According to MACE-MPA-0 (machine-learned potential), NaLiY$_{2}$Se$_{4}$(010) surface in C2/m (6.1 Å film) has a surface energy per unit area of 0.78 J/m².

According to DFT (PBE), MgLuLi$_{2}$(110) surface in Fm-3m (10.0 Å film) has a surface energy per unit area of 0.70 J/m².

At the PW91 level, the (010) surface of orthorhombic InS in Pnnm (5.3 Å film) (remark: doubtful: it includes the strain energy of another functional's geometry) shows a surface energy per unit area of 0.45 J/m².

At the PET-OMAD-S (machine-learned potential) level, MgZnSe$_{2}$(11-20) surface in P3m1 (8.2 Å film) shows a surface energy per unit area of 0.37 J/m².

At the MACE-MPA-0 (machine-learned potential) level, the (11-20) surface of Al2AsBi in P3m1 (4.2 Å film) shows a surface energy per unit area of 0.36 J/m².

According to DFT (PBE), HfGeTe$_{4}$(110) surface in Cmc2$_{1}$ (11.5 Å film) has a surface energy per unit area of 0.50 J/m².

According to SevenNet-0 (machine-learned potential), B$_{4}$N$_{2}$AsP(11-20) surface in R3m (7.4 Å film) has a surface energy per unit area of -0.16 J/m².

At the DFT (PBE) level, rocksalt ScN(001) surface in Fm-3m (9.0 Å film) shows a surface energy per unit area of 1.17 J/m².

At the revPBE level, Cd3SSeTe (11-20) in P3m1, #156 (4.3 Å thick film) (remark: doubtful: it includes the strain energy of another functional's geometry) shows a surface energy per unit area of 0.13 J/m².

At the revPBE level, the (100) surface of Li3GaAl2O6 in C2/m (4.3 Å film) (remark: doubtful: it includes the strain energy of another functional's geometry) shows a surface energy per unit area of 1.78 J/m².

According to rSCAN, the (0001) surface of 4H-Ag in P63/mmc (16.3 Å film) (remark: doubtful: it includes the strain energy of another functional's geometry) has a surface energy per unit area of 0.90 J/m². Experiment gives Ag (Fm-3m) a mean surface energy of 1.14 J/m² (crystal-vapor).

At the SevenNet-l3i5 (machine-learned potential) level, MoN(11-20) surface in P6$_{3}$/mmc (4.3 Å film) shows a surface energy per unit area of 1.93 J/m².

At the DFT (PBE) level, SnSeS(110) surface in Imma (10.6 Å film) (remark: doubtful: it includes the strain energy of another functional's geometry) shows a surface energy per unit area of 0.23 J/m².

At the vdW-DF-C09 level, ScAlO$_{3}$(11-20) surface in R3c (10.1 Å film) (remark: doubtful: it includes the strain energy of another functional's geometry) shows a surface energy per unit area of 1.97 J/m².

According to DFT-LDA, LaTiGe$_{2}$(001) surface in Cmcm (10.4 Å film) (remark: doubtful: it includes the strain energy of another functional's geometry) has a surface energy per unit area of 1.54 J/m².

At the SevenNet-0 (machine-learned potential) level, the (001) surface of rock-salt ZrN in Fm-3m (6.9 Å film) shows a surface energy per unit area of 1.34 J/m².